## YNiGeSi [Cmcm]
PET-OMat-S (machine-learned potential) results
remark: without LO-TO splitting
ω_max(Γ): 353 cm^-1

## La3Pd(110) slab [Cmcm], t_film = 7.3 Å
DFT-HSE06 results
vacuum work function: 2.74 eV

## TaRh2Al [I4/mmm], (100) surface, 10.1 Å film
DFT-PBEsol results
surface energy γ: 2.55 J m⁻²

## IrCo2Al4 [R-3m]
HSE12s results
near-Fermi-level density of states (DOS, window half-width ≈ 0.2 eV): 0.512 states/eV per atom

## GdH2O2Cl [P21/m]
PBEsol+U results
maximum site-projected spin moment: 6.854 Bohr magnetons

## Ni6InGa [P4/mmm]
DFT-PBEsol results
near-Fermi-level density of states (DOS, window half-width ≈ 0.4 eV): 1.066 states/eV per atom
spin polarization near the Fermi level: -26.45 %
maximum site-projected spin moment: 0.332 Bohr magnetons

## FePdNi6 [P-6m2], Pt substituting for Ni (site 1 of 2), 1 in 18
SevenNet-l3i5 (machine-learned potential) results
ΔE_sub: -0.19 eV

## LaCoNiAs2 [I-4m2]
DFT-PBEsol results
lowest Γ-point phonon frequency excluding acoustic modes (imaginary reported as negative): 37.80 cm^-1

## La2Ir4CuAs3 [P-4m2], neutral La vacancy defect (VLa), vs. pure elements, 30 atoms/cell
DFT-PBEsol results
E_form: 4.84 eV

## CaLa2InO [P2/m]
DFT-PBEsol results
near-Fermi-level density of states (DOS, window half-width ≈ 0.4 eV): 0.573 states/eV per atom

## NiAuSn6 [R-3]
SOGGA results
remark: doubtful: it includes the strain energy of another functional's geometry
formation energy: -0.14 eV/atom

## Co2NiCu3Al6 [Cm]
BEEF-vdW results
near-Fermi-level density of states (DOS, window half-width ≈ 0.4 eV): 0.345 states/eV per atom
spin polarization near the Fermi level: -4.25 %

## SnGeBi4Te8, Zr atom occupying a Bi lattice site (ZrBi) (site 2 of 2) in a sheet, site fraction 1/8
r²SCAN+rVV10 results
ΔE_sub: -1.33 eV

## YAuSi [Cmc21]
TM results
calculated band gap Eg: 0.00 eV

## Ag2Cu7Al3(010) slab [Imm2], t_film = 5.5 Å
DFT-r2SCAN results
mean nearest-neighbour distance: 2.584 angstrom
slab thickness between the outermost nuclei: 3.992 angstrom
separation of the closest pair of atoms: 2.518 angstrom

## BeZn3Se4(100) slab [I-42m], t_film = 13.8 Å
HSEsol results
calculated band gap Eg: 1.82 eV

## RbNa2Bi(010) slab [Pmmn], t_film = 10.8 Å
DFT-r2SCAN results
VBM depth below vacuum: 2.80 eV

## IrSnSe4 [C2/m], sheet, 2 layers
v2-sregTM results
vacuum work function: 5.87 eV

## Al2Se2Te [Immm]
DFT (LDA) results
cell volume per atom: 23.3 A^3/atom

## SrNiH6(11-20) slab [R-3m], t_film = 4.7 Å
HSEsol+SOC results
remark: doubtful: it includes the strain energy of another functional's geometry
surface energy γ: 0.53 J m⁻²

## ZnSnAsSb [I212121], Al substituting for Sn, 1 in 8
PET-OMat-S+D3(BJ) (machine-learned potential) results
ΔE_sub: -0.19 eV

## La2Zr2O7 pyrochlore, Ca atom occupying a Zr lattice site (CaZr), site fraction 1/8
OFR2 results
net spin magnetic moment per cell: 1.999 Bohr magnetons
maximum site-projected spin moment: 0.192 Bohr magnetons

## AgBC4N4 [P-43m], Te atom occupying an Ag lattice site (TeAg), site fraction 1/4
r²SCAN+rVV10 results
net spin magnetic moment per cell: 1 Bohr magnetons
maximum site-projected spin moment: 0.275 Bohr magnetons

## Nb4WC2N3 [P3m1]
TASK results
near-Fermi-level density of states (DOS, window half-width ≈ 0.4 eV): 0.295 states/eV per atom

## Cd2HgO3 [Imm2], (010) surface, 21.7 Å film
DFT (LDA) results
remark: doubtful: it includes the strain energy of another functional's geometry
surface energy γ: 0.88 J m⁻²

## Hf4ZrC2N3 [C2/m], (100) surface, 18.6 Å film
PET-OMAD-S (machine-learned potential) results
surface energy γ: 3.05 J m⁻²

## Co8N(111) slab [Fm-3m], t_film = 4.1 Å
PBEsol+SOC results
surface energy γ: 2.55 J m⁻²

## Cd4HgSeTe4 [Imm2], (100) surface, 9.1 Å film
optB88-vdW results
conduction band minimum below the vacuum level: 4.21 eV

## MgHgPb2P4 [I-4]
DFT-PBEsol results
formation energy: 0.06 eV/atom

## FeCo4Ni3 [Pm]
DFT-r2SCAN results
net magnetic moment μ: 1.52 μB/atom

## MgLa2Zn3In4 [P-4m2], neutral In on the Zn site (InZn) (4-fold site), 30-atom simulation cell
HISS results
near-Fermi-level density of states (DOS, window half-width ≈ 0.4 eV): 0.249 states/eV per atom

## YbAgBi [P63mc], Pb substituting for Bi, 1 in 12
DFT-HSE06 results
remark: doubtful
near-Fermi-level density of states (DOS, window half-width ≈ 0.4 eV): 0.105 states/eV per atom